Calculated properties

PBE+U predicts that Ag<sub>4</sub>V<sub>3</sub>CoO<sub>8</sub> [#12] has a volume of 12.9 Å³ per atom.